Calculated properties

* trigonal Ba3Y2OsO9 (P-3m1, No. 164): HSE06 hybrid DFT calculated least direct gap 1.16 eV
* rhombohedral AcH3F6 (R3m, No. 160): r2SCAN meta-GGA gap slope with pressure 77.3 meV/GPa, calculated gap slope with log volume -4.16 eV, calculated least direct gap slope with log volume -4.16 eV, hydrostatic bulk modulus 53.8 GPa
* trigonal NaHfTe2 (P-3m1, No. 164): r²SCAN+rVV10 nearest neighbours (Hf–Te) 2.91 Å, nearest neighbours (Na–Te) 3.15 Å
* tetragonal Gd2MgO2Se2 (P4_2/nmc, No. 137): r2SCAN meta-GGA distance to the next valence band of its spin 0.08 eV
* tetragonal Cs3Cu2F7 (I4/mmm, No. 139): HSE06 hybrid DFT calculated least direct gap 3.85 eV
* trigonal Rb3LaSb2O8 (P-3m1, No. 164): r2SCAN meta-GGA electrons per atom (filled shells, Rb 4p) 6.0, band centre from the valence band top (filled shells, Rb 4p) -8.78 eV, electrons per atom (filled shells, La 5d) 1.2, band centre from the valence band top (filled shells, La 5d) -2.37 eV, electrons per atom (filled shells, La 4f) 0.2, band centre from the valence band top (filled shells, La 4f) -1.48 eV
* Ca2Pd3Ga4Sn (P-4m2), 119Sn Mössbauer spectrum: r2SCAN meta-GGA isomer shift against CaSnO3 or SnO2 (Sn) 1.79 mm/s, quadrupole splitting (Sn) 0.57 mm/s, field gradient Vzz (Sn) -6.84 ×10²¹ V/m², field gradient's asymmetry (Sn) 0.00
* Rb2BaOsO6 (R-3): r²SCAN shifted to the HSE06 gap refractive index at long wavelengths 2.19, electronic permittivity 4.82, refractive index at 589 nm 2.41, birefringence at long wavelengths 0.000, birefringence at 589 nm 0.000, onset of direct absorption at 1 per μm 2.73 eV
* orthorhombic TaMo7 (Immm, No. 71): r2SCAN meta-GGA volume 16 Å³/atom
* triclinic Ti4TaNb2 (P-1, No. 2): r2SCAN meta-GGA wavelength (dip in reflectance) 440 nm, reflectance (dip in reflectance) 49 %
* cubic Y12Co6Ge (Im-3, No. 204): r2SCAN meta-GGA electrons per atom (filled shells, Y 4d) 2.1, band centre from the Fermi level (filled shells, Y 4d) -1.51 eV, electrons per atom (filled shells, Co 3d) 7.9, band centre from the Fermi level (filled shells, Co 3d) -1.77 eV, electrons per atom (filled shells, Ge 4s) 1.5, band centre from the Fermi level (filled shells, Ge 4s) -8.16 eV
* hexagonal Pd7B3 (P6_3mc, No. 186): r2SCAN meta-GGA shear modulus 56.1 GPa, Young's modulus 153 GPa, Poisson ratio 0.36, density 10.5 g/cm³, hydrostatic bulk modulus 188 GPa, universal anisotropy index 0.16
* tetragonal La2Rh5SnB2 (P4/mbm, No. 127): r2SCAN meta-GGA nearest neighbours (Rh–B) 2.27 Å, nearest neighbours (La–B) 2.83 Å, nearest neighbours (Rh–Sn) 2.88 Å
* Cs6K7 (P63/mmc): r2SCAN meta-GGA states at the Fermi level 0.91 per eV per atom
* hexagonal GdNiP (P6_3/mmc, No. 194): r2SCAN meta-GGA interband ε2 (3 eV) 7.9, interband ε2 (5 eV) 8.4
* RbKYb2P2 (P4mm): r²SCAN+rVV10 mean Bader charge (Rb) 0.69 e, mean Bader charge (K) 0.74 e, mean Bader charge (Yb) 1.31 e, mean Bader charge (P) -2.02 e